MgPb3S3Se (space group R3m), neutral Mg-on-Pb antisite (site 1 of 3), 32-atom cell, from the pure elements by MACE-MPA-0 (machine-learned potential) → E_form -1.24 eV
CuIr3La2P4 (space group P-4m2, No. 115), neutral lanthanum vacancy, vs. pure elements, 30 atoms/cell by PET-OMAD-S (machine-learned potential) → E_form 4.52 eV